We ran optB88-vdW on hexagonal MoSeTe [P-6m2] (+2.25% [1-100] uniaxial strain) and found that its volume is 24.6 Å³/atom.
When cubic C [Fd-3m] (-1% [110] uniaxial strain) is calculated with r²SCAN (remark: without LO-TO splitting), the highest zone-center phonon is 1350 cm-1. In experiments on unstrained C (diamond, Fd-3m), the highest zone-centre phonon is 1332 cm⁻¹ (single crystal, T2g, Raman).
When tetragonal F₇MnRb₃ [P4/mbm] is calculated with r²SCAN, the largest spin moment on one atom is 2.820 μB.
When a nanosheet of Se₄SnZr is calculated with HSEsol (remark: doubtful: the step to a band edge, which was taken from another method's bands, may not hold here), the electron affinity is 6.29 eV.
When trigonal Mo₂SSe₇W₂ [P3m1] is calculated with PBE+D3(BJ), the formation energy is -0.67 eV/atom.
We ran GGA-PBE on cubic CCu₃Hg [Pm-3m] (under biaxial strain of +2.4% in the (001) plane) and found that its density of states within about 0.2 eV of the Fermi level is 0.329 states/eV per atom, its energy relative to the unstrained cell is 9.955 meV/atom and its mean in-plane stress, positive in tension is 5.015 GPa.
When hexagonal Ag₃As₄Eu₄In [P-6m2] is calculated with LDA, the magnetic moment is 2.29 μB/atom.
When monoclinic Mg₂S₃SeSn₂ [Cm] is calculated with SevenNet-l3i5 (machine-learned potential) (remark: without LO-TO splitting), the highest zone-center phonon is 300 cm-1.